We ran G₀W₀@r2SCAN on Sr2SnS4 in Ama2, #40 (start: r²SCAN) and found that its least direct gap by G0W0 from r2SCAN is 4.20 eV and its excess of the least direct gap over the band gap by G0W0 from r2SCAN is 0.02 eV.
When Mn2B3 in Cmcm, #63 is calculated with DFT-r2SCAN, the shear modulus is 161 GPa and the Young's modulus is 368 GPa.
When Ba2Rh5Sn4 in Fmmm, #69 is calculated with DFT-r2SCAN, the energy of formation is -0.6 eV per atom.
We ran DFT-r2SCAN on the BaPd3Sn(121) surface in Imma, #74 and found that its work function is 3.7 eV.